Calculated properties

1. HfNbCSi (R3m): GGA-PBEsol calculated electronic band gap 0.0 eV